Simulation summary

Crystal & Symmetry & System & Theory & Average outward movement of the atoms coordinating the defect site [Å] & Maximum host-atom displacement Δr$_{max}$ [Å] \\
\hline
indium aluminum nitride InAl$_3$N$_4$ & Cm & neutral missing Al atom (site 1 of 3), 32 atoms/cell & DFT-PBEsol & 0.243 & 0.306 \\
CuBiSeO & P4/nmm & neutral missing Cu atom, 32 atoms/cell & DFT (r2SCAN) & -0.024 & 0.062 \\
barium strontium titanium oxide BaSrTi$_2$O$_6$ & R3m & neutral missing Ti atom (site 1 of 2), 30 atoms/cell & DFT-PBE & 0.315 & 0.385 \\
Co-Al compound Co$_2$Al$_5$ & P6$_3$/mmc & neutral Al antisite on the Co site (6-fold site), 28 atoms/cell & DFT (r2SCAN) & 0.111 & 0.115 \\